- single gas-phase pair of neutral Ga and Nb atoms, collision: head-on, energy: CM frame, electronic state: lowest found: scalar-relativistic PBE0 (remark: not checked against measurements) r_min at 1 eV 1.956 Å, r_min at 3 eV 1.834 Å, r_min at 10 eV 1.609 Å, r_min at 30 eV 1.360 Å, r_min at 100 eV 1.079 Å, r_min at 300 eV 0.833 Å
- bimolecular gas-phase addition step BH₃ + WOCl₄ → WH(BH₂O)Cl₄: r2SCAN-D4//ωB97X-D3(BJ) (remark: not checked against measurements) TS enthalpy at 298 K relative to separated reactants (singlet pathway, step 2 of 2) -22.8 kJ/mol
- Mo (space group Im-3m), F at an interstitial site, p(HF) = p(H₂) = 1 bar, assuming no compound formation: RPBE on rescaled r2SCAN geometries (remark: not checked against measurements) log₁₀ solubility of F (F/host atomic ratio) at 100 °C -67.0, log₁₀ solubility of F (F/host atomic ratio) at 400 °C -39.0, log₁₀ solubility of F (F/host atomic ratio) at 800 °C -26.0
- an isolated pair of neutral Zn and Se atoms, lowest electronic state found, classical scattering by the repulsive part of the potential, by centre-of-mass energy: scalar-relativistic ωB97M-V (remark: not checked against measurements) diffusion cross-section Q⁽¹⁾ at E = 100 eV 3.68 Å², diffusion cross-section Q⁽¹⁾ at E = 300 eV 2.34 Å², diffusion cross-section Q⁽¹⁾ at E = 1000 eV 1.33 Å², diffusion cross-section Q⁽¹⁾ at E = 3000 eV 0.679 Å²
- β-Ga₂O₃:Sn (C2/m, [Sn] = 9.5×10²⁰ cm⁻³, on 2.5% of Ga sites), periodic supercell, dopant charge state q = 0, site next to 6 O, undoped r2SCAN cell parameters, SOC not included: TASK on r2SCAN geometries (remark: the same calculation in HSE06 missed its lab check) calculated energy gap change due to doping, between the band edges of host character -0.098 eV
- amorphous In-Zn-O with In:Zn = 1:5, O atom (bonded to 1 In and 3 Zn at 1.90 to 2.30 Å), non-defective cell, melt-quench realization 1: r2SCAN with semicore states (remark: such values missed their lab check; a learned potential made the glass) nuclear quadrupole coupling constant C_Q of ¹⁷O -2.03 MHz
- bare Cu(111) surface, reaction [C2H5S]* + Ru(EtCp)2 → EtCp* + [C2H5S]Ru(EtCp) (Ru(EtCp)2 = bis(ethylcyclopentadienyl)ruthenium) at a full inhibitor layer of ethanethiol (bound by EtSH → C2H5S* + ½ H2; 6.1 per nm²), less one molecule per cell,, cell footprint 1.48 nm², gas pressure set to 10 Pa: transition-state theory on optB88-vdW//r2SCAN+rVV10 (remark: not checked against measurements; a lower path may exist; from a constrained structure, not a true saddle; with estimated vibrations) common logarithm of the forward reaction rate coefficient (per second, from the adsorbed state) at 250 °C -25.4
- IrSi (space group Pnma), Ir vacancy: LAK + defect scattering theory (remark: not checked against measurements; the crystal distorts easily, so it may depend on the cell; only the initial slope, as a whole at.% may add far less; may depend on the cell's size; may not be converged with the cell's size) Tr(Δρ0)/(3c) (c → 0) 103 μΩ cm per at.%
- gas-phase dissociative electron attachment e⁻ + MeCp → C6H6⁻ (SMILES CC1=CC=C[C]1) + H, parent molecule: methylcyclopentadienyl radical: PBE0-D3(BJ)//ωB97X-D3(BJ) (remark: not checked against measurements) thermochemical threshold Eth(0 K) 3.16 eV
- B out-diffusion at Al-terminated Al₃Ta(110), boron at 1.4 atoms per nm², moving from its lowest energy minimum at depths of 2.15 to 5 Å to its lowest at depths up to 2.15 Å: RPBE + harmonic transition-state theory on rescaled rev-vdW-DF2 geometries and vibrations (remark: not checked against measurements) common logarithm of the first-order rate constant (s⁻¹) at 200 °C -9.9, common logarithm of the first-order rate constant (s⁻¹) at 300 °C -5.9, common logarithm of the first-order rate constant (s⁻¹) at 400 °C -3.0
- W native oxide, modeled as a-WO₃ with 4.1 OH/nm², reaction O-H* + Ru(EtCp)(NC4H4) → O-Ru(EtCp)* + pyrrole (Ru(EtCp)(NC4H4) = (ethylcyclopentadienyl)(pyrrolyl)ruthenium), cell footprint 1.46 nm², gas pressure set to 10 Pa: transition-state theory on r2SCAN+rVV10 (remark: this method missed its lab check on sticking probabilities; one patch of a glass that a learned potential made) kB T² d ln k/dT for the reaction from the adsorbed state at 250 °C 0.57 eV, log10(ν / s⁻¹) of the reaction out of the adsorbed state at 250 °C 13.2, common logarithm of the forward reaction rate coefficient (per second, from the adsorbed state) at 250 °C 7.7, log10(k_rev/s⁻¹) at 250 °C 11.2, log10 of the reaction probability per impingement at T = 250 °C 0.0
- dissociative electron attachment to gas-phase PbBr yielding Br⁻ and Pb: ωB97M-V//ωB97X-D3(BJ) (remark: not checked against measurements; an atom's spin-orbit lowering may be too small) thermochemical threshold Eth(0 K) -0.47 eV
- the reaction NiCp(NO)* → Ni(cyclo[CCHCHCHCH])(NO)* + H* on Ni-terminated δ-Ni2Si(100) (axes b < a < c): harmonic transition-state theory on r2SCAN+rVV10//rev-vdW-DF2 (remark: the same calculation in rev-vdW-DF2 missed its lab check on barriers) log10 of the rate constant of the forward reaction in s⁻¹ at 200 °C 4.2, log10 of the rate constant of the forward reaction in s⁻¹ at 300 °C 5.9, log10 of the rate constant of the forward reaction in s⁻¹ at 400 °C 7.1, base-10 logarithm of the per-site reverse rate constant in s⁻¹ at 300 °C and unit coverages 11.6, log10 of the reaction probability per gas-surface collision at 300 °C 0.0
- Al1 Sb1, Ni at an interstitial site, charge state q = 0: hybrid DFT (HSE06) on-site force constant of Ni along the softest direction 1.4 eV/Å², Ni self-force constant in the principal direction of intermediate stiffness 3.8 eV/Å², Ni self-force constant along the stiffest principal axis 3.8 eV/Å²
- gas-phase reaction Zn(SiMe3)Cl → ZnCl + SiMe3: PBE0-D3(BJ) Zn-L bond length in the reactant (L = leaving ligand, bound through Si) 2.350 Å, cumulative Wiberg-Mayer bond order of the leaving ligand to the remaining fragment 0.73, relaxed bond force constant k_relaxed for the bond that dissociates 134 N/m, total Bader charge of the departing ligand in the reactant complex 0.13 e, ΔE_elec for dissociation into unrelaxed fragments 295 kJ/mol
- In-Ga-Zn oxide (amorphous, 1:2:1 metal atomic ratio), O atom (neighbours Ga at 1.84 Å (which has 4 O), Zn at 1.92 Å (4 O), In at 2.06 Å (5 O); 2.42 Å from the defect) at interstitial H (charge 0; as H on metal; nearest metals Zn at 1.8 Å, Ga at 2.5 Å, Ga at 2.9 Å, Ga at 3.0 Å and Ga at 3.1 Å): HSE06 on r2SCAN geometries (remark: a learned potential made the glass; this form is never the stable one in HSE06) s-orbital spin population in the atom's PAW sphere 0.005 electrons, atomic p spin population (PAW sphere) 0.054 electrons
- Si, substitutional Br atom: r2SCAN with HSE06 band edges (remark: a charge may not be stable) E_ZPL (electron capture, initial charge +2) 0.89 eV, Franck–Condon shift for electron capture at charge +2 0.05 eV, FWHM at 300 K of the luminescence from electron capture by a centre of charge +2 0.12 eV
- amorphous In-Ga-O with In:Ga = 3:1, Ga atom (neighbours O at 1.81, 1.82, 1.85 and 1.91 Å; nearest metal In at 3.05 Å; 3.91 Å from the defect) at interstitial H (charge +1; as a hydroxyl; nearest metals In at 2.8 Å, Ga at 2.9 Å, In at 2.9 Å, In at 3.1 Å and In at 3.1 Å): LAK ΔSCF on r2SCAN geometries (remark: not checked against measurements; a learned potential made the glass; includes a lasting rearrangement of the glass; without the cell's charged background, about 0.2 eV higher per unit of positive charge) ΔBE(Ga 2p) relative to the Ga mean in the defect-free film 0.20 eV
- Ga1 N1, Al substituting for Ga, with 1 × 10²⁰ cm⁻³ of charge-neutral defects: HSE06 (partly with r2SCAN force constants) + T-matrix and Boltzmann transport (remark: the same calculation in r2SCAN missed its lab check) average phonon-defect relaxation rate 1/τ at 1 THz, mass mismatch only 0.016 ns⁻¹, average phonon-defect relaxation rate 1/τ at 1.5 THz, mass mismatch only 0.079 ns⁻¹, average phonon-defect relaxation rate 1/τ at 2 THz, mass mismatch only 0.24 ns⁻¹, average phonon-defect relaxation rate 1/τ at 3 THz, mass mismatch only 1.2 ns⁻¹, average phonon-defect relaxation rate 1/τ at 4 THz, mass mismatch only 4.2 ns⁻¹, average phonon-defect relaxation rate 1/τ at 6 THz, mass mismatch only 33 ns⁻¹
- single gas-phase pair of neutral Mn and Rh atoms, pair energy minus the sum of the isolated-atom energies, lowest state found: scalar-relativistic r2SCAN (remark: not checked against measurements) interaction energy ΔE_int at 0.25 Å 11407.8 eV, interaction energy ΔE_int at 0.3 Å 7360.0 eV, interaction energy ΔE_int at 0.35 Å 4936.1 eV, interaction energy ΔE_int at 0.4 Å 3439.0 eV, interaction energy ΔE_int at 0.45 Å 2459.5 eV, interaction energy ΔE_int at 0.5 Å 1805.9 eV
- Ta(CH₃O)₂(NH) adsorbed on the N-terminated (10-11) surface of ε-TaN: RPBE//rev-vdW-DF2 (remark: the same calculation in rev-vdW-DF2 missed its lab check) formation energy relative to Ta(s), CH₄(g), H₂O(g), NH₃(g) and H₂(g) -1.39 eV
- gas-phase reaction Mo(NtBu)2(NMe2)2 + H2O → Mo(NtBu)2(NMe2)(OH) + HNMe2: ωB97M(2)//PBE0-D3(BJ) (remark: not checked against measurements; the barrier from the reactants' complex may be much higher) enthalpy of activation at 298 K (one step, relative to separated reactants) 6.6 kJ/mol
- perovskite SrTiO3 with 1 Ba for Sr in 4 formula units, (001) film at +3% biaxial strain, space group Pm, pseudocubic axes a ≤ b: DFT (LDA) (remark: not checked against measurements; for one orientation of the dopants; omits the quantum motion that keeps real SrTiO3 non-polar; includes local shifts around the defects) average polar displacement of Ti along a 0.142 Å, average polar shift of Ti in the b direction 0.141 Å, mean Ti polar displacement along the c axis 0.000 Å
- 2H-WSe₂ (P63/mmc) with a substitutional As_Se density of 5.0×10²⁰ cm⁻³ (1.56% of the Se sublattice), non-SOC calculation, bulk layered phase, ordered array of charge-neutral dopants, undoped lattice constants from r2SCAN+rVV10: LAK on r2SCAN+rVV10 geometries (remark: not checked against measurements) band velocity renormalization v/v_undoped at the Fermi surface (corrected for Brillouin-zone folding) 0.95, band-unfolding weight on the Fermi surface 80 %, arsenic admixture in the band at the Fermi energy 3.1 %, projected weight of the undoped band on the atom to be replaced, at the Fermi surface 0.4 %